Dy2O3(110) deposited on Ga7Te10(01-12) by r2SCAN+rVV10 with HSE06 band edges (remark: 4f levels left out) -> valence-band edge of Dy2O3 above that of Ga7Te10 -2.49 eV, conduction-band edge of Dy2O3 above that of Ga7Te10 1.52 eV
Ru(0001)/BaMoO3(111) interface by r2SCAN+rVV10 -> work of separation 3.41 J m-2, minimum atom–atom distance between film and substrate 2.36 angstrom, junction contact potential 1.09 eV
InAs0.9375P0.0625/In0.1875Al0.8125As on InP(001) by HSE06 with spin–orbit coupling -> conduction-band edge of In0.1875Al0.8125As above that of InAs0.9375P0.0625 0.914 eV, valence-band edge of InAs0.9375P0.0625 above that of In0.1875Al0.8125As 0.451 eV, calculated band gap of InAs0.9375P0.0625 0.388 eV, calculated band gap of In0.1875Al0.8125As 1.75 eV
Rb2S(111) deposited on Bi2Se3(0001) by r2SCAN+rVV10 with HSE06 band edges -> valence-band edge of Rb2S above that of Bi2Se3 0.694 eV, conduction-band edge of Rb2S above that of Bi2Se3 3.43 eV
MoSi2N4 monolayer on a Cu(111) electrode by r2SCAN+rVV10 -> energy per unit area to separate the interface into unrelaxed slabs 0.429 J m-2, interface distance d 3.18 angstrom, WF of the contact 4.96 eV, change in vacuum level upon adsorption of the 2D material -0.847 eV
Li2CN2(213) deposited on TiO2(100) (P42/mnm), lattice match 3 by r2SCAN+rVV10 with HSE06 band edges -> valence-band edge of Li2CN2 above that of TiO2 1.31 eV, conduction-band edge of Li2CN2 above that of TiO2 2.86 eV
Ba3As14(011) with a TaS2(0001) overlayer by r2SCAN+rVV10 with HSE06 band edges (remark: this method failed a lab check: a barrier's change between two metals on one substrate) -> n-type Schottky barrier 1.14 eV, p-type Schottky barrier 0.619 eV
Fd-3m Si(110) on I-42d AgAlS2(110) by r2SCAN+rVV10 -> work of separation 1.48 J m-2, minimum atom–atom distance between film and substrate 2.17 angstrom, interfacial dipole energy 0.323 eV
Cr(110) on Al2O3(0001) (corundum structure) by r2SCAN+rVV10 with HSE06 band edges -> n-type Schottky barrier 4.44 eV
PbZrO3(001) deposited on ZnTe(100) by r2SCAN+rVV10 with HSE06 band edges -> valence-band edge of PbZrO3 above that of ZnTe -1.41 eV, conduction-band edge of PbZrO3 above that of ZnTe 0.0861 eV
Pnma Sb2Se3(100) on Fddd Ag2SeO4(011) by r2SCAN+rVV10 with HSE06 band edges -> valence-band edge of Sb2Se3 above that of Ag2SeO4 0.628 eV, conduction-band edge of Sb2Se3 above that of Ag2SeO4 -0.0657 eV
Na(100)/AgGaS2(101) interface by r2SCAN+rVV10 (remark: this method failed a lab check: work of separation) -> work of separation 1.32 J m-2
RbTbS2(10-14)/InP(110) interface by r2SCAN+rVV10 -> work of separation 0.627 J m-2, minimum atom–atom distance between film and substrate 2.63 angstrom, interfacial dipole energy -1.35 eV
bilayer with LaOI on top of PbFI by r2SCAN+rVV10 with HSE06 band edges -> conduction-band edge of LaOI above that of PbFI 1.67 eV
Cs2S(100) with a TiN(100) overlayer by r2SCAN+rVV10 with HSE06 band edges (remark: this method failed a lab check: a barrier's change between two metals on one substrate) -> n-type Schottky barrier 2.19 eV, p-type Schottky barrier 1.03 eV
R-3m SmSI(0001) on P-6m2 InSe(0001) by r2SCAN+rVV10 -> work of separation 0.169 J m-2, minimum atom–atom distance between film and substrate 3.79 angstrom, interfacial dipole energy -0.0820 eV